Simulation summary

## CrTi2HfC2N2 (space group Cm), Cm order with 29% unlike pairs
HSE06 results
calculated E$_g$: 0.00 eV

## tetragonal HfCuIr$_2$Co$_2$Al$_2$ (space group P$\bar{4}$m2, no. 115), -1.5% biaxial strain in the (001) plane
PBEsol results
calculated E$_g$: 0.00 eV